First-principles data

Compound; Functional; Remark; Result
a-Si0.53B0.4O0.07 (mass density 2.314 g cm⁻³); r2SCAN+rVV10; a learned potential made the glass; "Young's modulus 139 GPa; mean coordination 4.42; mean bond length 2.049 Å; formation energy 0.0260 eV/atom; pressure -2.0 GPa"
amorphous Si65Y21Ca14 oxynitride with 32% N; r2SCAN; a learned potential made the glass; static dielectric constant 10.7